Computed values

GeTe₂ [No. 164], neutral Te vacancy (VTe) by r2SCAN+rVV10 -> change in total supercell magnetisation on introducing a vacancy 0.00 Bohr magnetons
Ag₆MgS₄ [No. 137] by G0W0 with spin-orbit coupling -> theoretical band-gap energy 1.71 eV